First-principles data

According to r2SCAN+rVV10, the etch step SF6(g) → F (on 1 Hf) + SF5 (on 1 Hf and 1 O) (SF6 breaking its S-F bond) on bare amorphous HfO2 (1.19 nm² cell) (remark: one patch of a glass that a learned potential made) has a fluorine-sulfur distance in the transition-state geometry, for the bond that breaks of 2.56 Å and an ω_imag at the TS, lower bound on its absolute value of 49 cm⁻¹.